Calculated properties

Crystal; Case; Functional; Surface energy per unit area [J/m^2]
awaruite (Ni₃Fe); (111) slab, film thickness 6.1 Å; PBE; 2.0